First-principles data

When an O atom (neighbours In at 2.08 Å (which has 4 O), In at 2.09 Å (5 O), In at 2.21 Å (6 O); 2.28 Å from the defect) at an O vacancy (charge +2; the missing O was bonded to 4 In; nearest metals In at 2.3 Å, In at 2.3 Å, In at 2.6 Å, In at 2.6 Å and In at 3.3 Å) in a-In–Ga–Zn–O with cation ratio In:Ga:Zn = 4:2:3 is calculated with LAK with a full core hole on r2SCAN geometries (remark: such values missed their lab check; a learned potential made the glass), the O K-edge XAS onset shift vs. the same atom in the defect-free structure is 0.04 eV and the O K-edge XANES centroid shift (same atom, with defect minus without) is -0.04 eV.
We ran optB88-vdW//rev-vdW-DF2 on the reaction of adsorbed NH3 with adsorbed I to form adsorbed NH2 and adsorbed HI on the (110) surface of CsCl-structured RuSi terminated by both Ru and Si (remark: the same calculation in rev-vdW-DF2 missed its lab check) and found that its E_act vs. separately adsorbed reactants is 1.85 eV.